Computed values

Crystal & Symmetry & Case & Functional & Remark & Result & experiment \\
\hline
Ba$_{4}$GaO$_{8}$Ta & Cmmm & - & HSE06 hybrid DFT & - & calculated bandgap 4.87 eV & - \\
CaZnTeS & R3m & - & Boltzmann equation in r2SCAN & - & proportion of κ$_{L}$ due to wave-like phonon tunnelling at 300 K (Boltzmann equation, r2SCAN) 1.93 %; highest-to-lowest directional ratio of lattice thermal conductivity κ$_{l}$ at 300 K obtained by solving the BTE with r2SCAN force constants 2.67; smallest principal value of the lattice thermal conductivity tensor at 300 K from the Boltzmann transport equation with r²SCAN 1.87 W/m-K; mean ratio of phonon line width to phonon frequency at 300 K (DFT-BTE, r2SCAN) 2.20 %; r²SCAN-calculated mean κ$_{ph}$ at 300 K 3.96 W/m-K & - \\
ordered InSe$_{0.75}$S$_{0.25}$ & Cm & temperature: 300 & Boltzmann equation in r2SCAN+rVV10 & - & direction-averaged lattice contribution to the thermal conductivity at 300 K from Boltzmann transport theory at the r2SCAN level 7.23 W/m-K; smallest principal value of the lattice thermal conductivity tensor at 300 K from the Boltzmann transport equation with r²SCAN 1.56 W/m-K; highest-to-lowest directional ratio of lattice thermal conductivity κ$_{l}$ at 300 K obtained by solving the BTE with r2SCAN force constants 6.83; mean ratio of phonon line width to phonon frequency at 300 K (DFT-BTE, r2SCAN) 0.90 %; proportion of κ$_{L}$ due to wave-like phonon tunnelling at 300 K (Boltzmann equation, r2SCAN) 1.00 % & - \\
NbSe$_{5}$ & Cmcm & - & vdW-DF3-opt2 & - & total magnetic moment per atom 0.00 μ_B/atom & - \\
lautite (AsCuS) & - & - & r2SCAN+rVV10 & - & G-modulus 34 GPa; Young's modulus 90 GPa & - \\
AsBiGa$_{2}$(112) surface & P$\bar{4}$m2 & - & r2SCAN+rVV10 & - & surface energy per unit area 0.57 J m⁻² & - \\
BiLaSe & P4/nmm & - & r2SCAN meta-GGA & without scattering by electrons; metallic, and in good metals electrons carry most of the heat; the lattice part leaves out scattering by electrons, so may be too high & κ$_{L}$ along a at 300 K (BTE, r2SCAN) 6.14 W/m-K; phonon thermal conductivity along b at 300 K from r²SCAN Boltzmann transport calculations 6.14 W/m-K; c-axis phonon thermal conductivity κ$_{ph}$ at T = 300 K (Boltzmann transport equation, r²SCAN meta-GGA) 1.73 W/m-K; isotope-pure κ$_{ph}$ at T = 300 K, averaged over directions (BTE, r2SCAN) 4.71 W/m-K; phonon thermal conductivity κ$_{ph}$ in the direction where it is highest, from the Boltzmann equation with r2SCAN at 300 K 6.14 W/m-K & - \\
BiLa$_{3}$O(221) surface & Pm$\bar{3}$m & - & r2SCAN+rVV10 & - & surface energy per unit area 0.98 J m⁻² & - \\
Hf2TiN & Immm & - & Ziman's formula (on r2SCAN's electron-phonon coupling, with PBEsol's spin-orbit correction) & - & temperature coefficient of the phonon-limited resistivity at 300 K (r2SCAN, with any spin-orbit correction) 0.387 % per K & - \\
CsHgNdSe$_{3}$ & Cmcm & - & r2SCAN+rVV10 & - & formation enthalpy -1.46 eV/atom & - \\
BaHgSn & P6$_{3}$/mmc & - & r2SCAN+rVV10 & - & volumetric mass density 7.58 g/cc; formation energy ΔE$_{cp}$ relative to the most competing phases -26 meV per atom; E$_{coh}$ 2.86 eV/atom; Fermi-level density of states 0.08 per eV per atom & - \\
Co3NiSi8 & Pm-3m & - & r2SCAN meta-GGA & - & volumetric mass density 5.06 g/cc; formation energy ΔE$_{cp}$ relative to the most competing phases -10 meV per atom; E$_{coh}$ 5.10 eV/atom; Fermi-level density of states 0.26 per eV per atom & - \\
AsBSi$_{2}$ & R3m & - & time-dependent r2SCAN & - & TDDFT principal electron energy-loss peak position 18.3 eV & - \\
La3MgN & Pm-3m & - & DFT (PBEsol) & - & K$_{0}$ 61 GPa & - \\
schreibersite (triiron phosphide) & - & - & r2SCAN meta-GGA & - & volume 11.4 A^3/atom & - \\
Au$_{2}$Sc & I4/mmm & - & r2SCAN meta-GGA & - & average interband ε$_{2}$ from 800 to 2500 nm 9.4; average C$_{abs}$/V of a small sphere in water (λ = 700–1350 nm) 6.6 μm² per μm³; average C$_{abs}$/V of a small sphere in water (λ = 400–700 nm) 15.1 μm² per μm³ & - \\
TlAgCd2Se4 & Cm & (001) surface & r2SCAN+rVV10 & - & surface energy per unit area 0.45 J m⁻² & - \\
Ba$_{2}$P$_{2}$Se$_{6}$ (barium hexaselenohypodiphosphate) & P2$_{1}$/c & - & Boltzmann equation in the hybrid HSE06 & - & relative weight of the Wigner coherence term in κ$_{lat}$ at 300 K (BTE with the HSE06 hybrid functional) 15.34 %; κ$_{ph}$ anisotropy ratio (max/min, 300 K, HSE06-BTE) 1.53; lowest directional lattice thermal conductivity at 300 K from the Boltzmann transport equation with HSE06 0.63 W/m-K; mean relative phonon linewidth at 300 K (BTE, HSE06) 3.05 %; average lattice thermal conductivity at 300 K (HSE06) 0.751 W/m-K & - \\
As$_{7}$Pd$_{12}$Pr$_{2}$ & P$\bar{3}$ & - & r2SCAN, with independent particles & - & film extinction coefficient at 193 nm 1.83; 193 nm refractive index (RI) of the film 1.80 & - \\
Ga$_{5}$Ni$_{2}$Y(110) surface & Immm & without spin polarization & r2SCAN meta-GGA & - & workfunction 3.74 eV & - \\
BaZnO$_{2}$ (barium zincate) & P3$_{1}$21 & - & HSE06 hybrid DFT & - & static relative permittivity 13.9 & - \\
kesterite-type Cu$_{2}$GeTe$_{4}$Zn & - & - & Meep, on r2SCAN+rVV10 & - & WGP extinction ratio at 248 nm 34.8 dB; wire-grid transmittance T at λ = 248 nm 44 % & - \\
HfMg$_{2}$Sc$_{2}$ & I4/mmm & - & r2SCAN meta-GGA & - & volumetric mass density 4.55 g/cc; formation energy ΔE$_{cp}$ relative to the most competing phases -2 meV per atom; E$_{coh}$ 3.60 eV/atom; Fermi-level density of states 0.73 per eV per atom & - \\
Co3Al2B2 & Cmmm & - & r2SCAN meta-GGA & - & maximum magnetic moment on an individual atom 0.84 μB; spontaneous magnetization 0.39 T; abs((N_↑ − N_↓)/(N_↑ + N_↓)) at E$_{F}$ 5 %; energy change from FM to the most stable non-FM ordering 22 meV per magnetic atom & - \\
FeO$_{5}$SbSr & C2/c & - & r2SCAN+U & - & lowest optical phonon frequency at Γ 61 1/cm & - \\
stannite CuGaS$_{4}$Zn$_{2}$ & - & - & HSE06 hybrid DFT & - & calculated bandgap 2.69 eV & - \\
chalcopyrite CdSnP2 & I-42d & - & r2SCAN meta-GGA & - & phonon thermal conductivity κ$_{ph}$ in the direction where it is highest, from the Boltzmann equation with r2SCAN at 300 K 17.60 W/m-K; r2SCAN isotope effect P = (κ$_{pure}$ − κ$_{nat}$)/κ$_{nat}$ on the lattice thermal conductivity at 300 K 4.42 % & - \\
CuGdO$_{3}$ & R$\bar{3}$c & - & r2SCAN+U, with HSE06's ε∞ & - & static relative permittivity 37.9 & - \\
FeGe$_{3}$La & I4mm & - & Meep, on r2SCAN & - & WGP extinction ratio at 365 nm 34.7 dB; wire-grid transmittance T at λ = 365 nm 65 % & - \\
BaO$_{8}$V$_{3}$ & P2$_{1}$/m & - & r2SCAN meta-GGA & - & G-modulus 33 GPa; Young's modulus 87 GPa & - \\
scheelite-type potassium perrhenate & - & - & r2SCAN meta-GGA & - & formation enthalpy -2.05 eV/atom & formation enthalpy -264.02 kcal/mol (298 K) \\
HfSi$_{2}$Ta$_{3}$ & Fmm2 & - & r2SCAN meta-GGA & - & total magnetic moment per atom 0.00 μ_B/atom & - \\